formula  symmetry  system  theory  remark  electron affinity [eV]
(001) C11H16NO5P surface  P21, No. 4  outermost layer H, subsurface H and 2 C, from the bulk band edges  r2SCAN+rVV10  -  1.6
(100) BiNdBa2O6 surface  C2/m, No. 12  outermost layer O, subsurface 2 Ba, from the bulk band edges  r2SCAN meta-GGA  4f levels left out  1.9
(01-12) ScAuO2 surface  R-3m, No. 166  outermost layer O, subsurface AuSc, from the bulk band edges  HSE06 hybrid DFT  -  2.5
Ag2HgSnSe2S2  C2  (001) surface, ending in half a plane of Hg over Se, from the bulk band edges  HSE06 hybrid DFT  -  5.1
Ca2B2O5 (calcium pyroborate)  P21/c, No. 14  (001) surface plane, outermost layer O, subsurface Ca, from the bulk band edges  r2SCAN meta-GGA  -  0.9
NdP3O9  C2221  (110) surface, ending in NdO over 2 O, from the bulk band edges  HSE06 hybrid DFT  4f levels left out  0.3
MgSO4 (magnesium sulphate)  Cmcm, No. 63  (110) surface plane, outermost layer half a plane of Mg, subsurface O, from the bulk band edges  r2SCAN meta-GGA  -  1.0
(001) Bi2O6S surface  C2/c, No. 15  outermost layer Bi, subsurface O, from the bulk band edges  HSE06 hybrid DFT  -  2.4
(0001) ZnSbAsO6 surface  P-31c, No. 163  outermost layer half a plane of Zn, subsurface 3 O, from the bulk band edges  HSE06 hybrid DFT  -  5.1
NiP2O6  C2/c  (110) surface, ending in half a plane of Ni over Ni and O, from the bulk band edges  HSE06 hybrid DFT  -  2.5
BiRuO4  C2/c  (301) surface, ending in BiRuO4 over BiRuO4, from the bulk band edges  HSE06 hybrid DFT  -  5.7
Cs3Bi2Br9  P-3m1  (10-11) surface, ending in half a plane of Br over CsBr, from the bulk band edges  r2SCAN+rVV10  -  3.6